Compound	Symmetry	Case	Functional	net magnetic moment μ [μ_B/atom]	experiment
Mn2CuSi	P4/mmm	-	PBEsol+SOC	1.20	-
CrMgBr$_{6}$	R$\bar{3}$	-	DFT-LDA	0.25	-
NiCu$_{3}$	Fm$\bar{3}$m	same cell size and shape as Cu$_{3}$Al	r2SCAN meta-GGA	0.00	-
BaMn2As2O	P4/mmm	-	GGA-PBEsol	0.00	-
GaNi$_{2}$Co	P4/mmm	-3% strain along the [001] axis, no transverse cell relaxation	GGA-PBEsol	0.46	-
omega-iron	P6/mmm	-	HSE06 hybrid DFT	3.05	Fe (Im-3m): saturation moment per atom = 2.22 μB (from saturation magnetisation)
hexagonal iron germanide	-	-	HISS	1.39	FeGe (B20, P213): saturation moment per atom = 0.5 μB (bulk, field-saturated helimagnet)
CeLiS$_{2}$	R$\bar{3}$m	-	PBEsol+SOC	0.24	-